Within r²SCAN+rVV10, lattice diffusion of C in Cu (remark: the same calculation in r2SCAN missed its lab check) is found to have a substitutional carbon energy relative to the most stable carbon state there of 1.06 eV and an energy penalty for interstitial occupancy by C relative to its most stable state there of 0.00 eV.

carbon diffusing along a symmetric Σ3 (111)[1-10] tilt boundary in FCC iridium was studied in r2SCAN (remark: this method missed its lab check), where its substitutional carbon energy relative to the most stable carbon state there equals 0.35 eV and its energy penalty for interstitial occupancy by C relative to its most stable state there equals 0.00 eV.

Within PBEsol, grain boundary diffusion of C along the Σ5 (310)[001] symmetric tilt grain boundary in fcc Au (remark: the same calculation in r2SCAN missed its lab check) is found to have a substitutional carbon energy relative to the most stable carbon state there of 0.17 eV and an energy penalty for interstitial occupancy by C relative to its most stable state there of 0.00 eV.

Within PBEsol, C diffusion along the coincidence interface of Mo(110) with N-terminated wurtzite AlN(000-1) (6:5 surface unit cells, twist angle 19.5°, in-plane strain in AlN of 1.4% and -0.6%) (remark: the same calculation in r2SCAN missed its lab check; an idealized interface) is found to have a substitutional carbon energy relative to the most stable carbon state there of 0.00 eV.